Calculated properties

Compound & Space group & Theory & net magnetic moment μ [μB per atom] \\
\hline
BaFeS$_2$O$_8$ & P$\bar{1}$, No. 2 & r2SCAN+U & 0.00 \\
VTiGeN & P$\bar{3}$m1, No. 164 & DFT (r2SCAN) & 0.00 \\